gaseous NO2 (name: nitrogen dioxide) was studied in ωB97M-V//ωB97X-D3(BJ), where its O 2p weight in the excess-electron MO of the relaxed anion equals 62 %, its N 2p weight in the excess-electron MO of the relaxed anion equals 20 %, its N 2s weight in the excess-electron MO of the relaxed anion equals 12 %, its proportion of the added electron's orbital lying outside the occupied shells of the free atoms at the optimized anion geometry equals 6 % and its r.m.s. radius of the attached electron's orbital in the geometry-optimised anion equals 1.4 Å.

Within ωB97M-V//ωB97X-D3(BJ), gaseous SiH3O (name: siloxy radical) is found to have an O 2p weight in the excess-electron MO of the relaxed anion of 79 %, a H 1s weight in the excess-electron MO of the relaxed anion of 18 % and a r.m.s. radius of the attached electron's orbital in the geometry-optimised anion of 1.4 Å.

Within ωB97M-V//ωB97X-D3(BJ), gaseous FeOF2 (name: difluorooxoiron) is found to have an O 2p weight in the excess-electron MO of the relaxed anion of 90 %, a Fe 3d weight in the excess-electron MO of the relaxed anion of 6 % and a r.m.s. radius of the attached electron's orbital in the geometry-optimised anion of 1.1 Å.

Within ωB97M-V//ωB97X-D3(BJ), gaseous OF (name: oxygen monofluoride) is found to have an O 2p weight in the excess-electron MO of the relaxed anion of 89 %, a F 2p weight in the excess-electron MO of the relaxed anion of 10 % and a r.m.s. radius of the attached electron's orbital in the geometry-optimised anion of 1.0 Å.

Within ωB97M-V//ωB97X-D3(BJ), gaseous GeOF (name: fluorooxogermanium) is found to have an O 2p weight in the excess-electron MO of the relaxed anion of 62 %, a Ge 4s weight in the excess-electron MO of the relaxed anion of 16 %, a Ge 4p weight in the excess-electron MO of the relaxed anion of 10 %, a F 2p weight in the excess-electron MO of the relaxed anion of 7 %, a proportion of the added electron's orbital lying outside the occupied shells of the free atoms at the optimized anion geometry of 5 % and a r.m.s. radius of the attached electron's orbital in the geometry-optimised anion of 1.7 Å.

gaseous MnOBr (name: bromooxomanganese) was studied in ωB97M-V//ωB97X-D3(BJ), where its O 2p weight in the excess-electron MO of the relaxed anion equals 82 %, its Mn 3d weight in the excess-electron MO of the relaxed anion equals 10 %, its proportion of the added electron's orbital lying outside the occupied shells of the free atoms at the optimized anion geometry equals 7 % and its r.m.s. radius of the attached electron's orbital in the geometry-optimised anion equals 1.4 Å.

Within ωB97M-V//ωB97X-D3(BJ), gaseous AsO2H (name: hydridodioxoarsenic) is found to have an O 2p weight in the excess-electron MO of the relaxed anion of 50 %, an As 4p weight in the excess-electron MO of the relaxed anion of 24 %, an As 4s weight in the excess-electron MO of the relaxed anion of 12 %, a H 1s weight in the excess-electron MO of the relaxed anion of 9 %, a proportion of the added electron's orbital lying outside the occupied shells of the free atoms at the optimized anion geometry of 5 % and a r.m.s. radius of the attached electron's orbital in the geometry-optimised anion of 1.7 Å.

Within ωB97M-V//ωB97X-D3(BJ), gaseous BrO2 (name: bromine dioxide) is found to have an O 2p weight in the excess-electron MO of the relaxed anion of 64 %, a Br 4p weight in the excess-electron MO of the relaxed anion of 33 % and a r.m.s. radius of the attached electron's orbital in the geometry-optimised anion of 1.6 Å.

Within ωB97M-V//ωB97X-D3(BJ), gaseous Sn(OtBu)4 (name: tetrakis(tert-butoxo)tin) is found to have an O 2p weight in the excess-electron MO of the relaxed anion of 34 %, a Sn 5s weight in the excess-electron MO of the relaxed anion of 30 %, a Sn 5p weight in the excess-electron MO of the relaxed anion of 22 %, a C 2p weight in the excess-electron MO of the relaxed anion of 6 % and a r.m.s. radius of the attached electron's orbital in the geometry-optimised anion of 2.1 Å.

Within ωB97M-V//ωB97X-D3(BJ), gaseous TeO2(OH) (name: hydroxodioxotellurium) is found to have an O 2p weight in the excess-electron MO of the relaxed anion of 78 %, a Te 5p weight in the excess-electron MO of the relaxed anion of 8 %, a Te 5s weight in the excess-electron MO of the relaxed anion of 8 %, a proportion of the added electron's orbital lying outside the occupied shells of the free atoms at the optimized anion geometry of 5 % and a r.m.s. radius of the attached electron's orbital in the geometry-optimised anion of 1.8 Å.

Within ωB97M-V//ωB97X-D3(BJ), gaseous ClO2 (name: chlorine dioxide) is found to have an O 2p weight in the excess-electron MO of the relaxed anion of 65 %, a Cl 3p weight in the excess-electron MO of the relaxed anion of 32 % and a r.m.s. radius of the attached electron's orbital in the geometry-optimised anion of 1.5 Å.

Within ωB97M-V//ωB97X-D3(BJ), gaseous AsO2 (name: arsenic dioxide) is found to have an O 2p weight in the excess-electron MO of the relaxed anion of 70 %, an As 4s weight in the excess-electron MO of the relaxed anion of 14 %, an As 4p weight in the excess-electron MO of the relaxed anion of 10 %, a proportion of the added electron's orbital lying outside the occupied shells of the free atoms at the optimized anion geometry of 6 % and a r.m.s. radius of the attached electron's orbital in the geometry-optimised anion of 1.7 Å.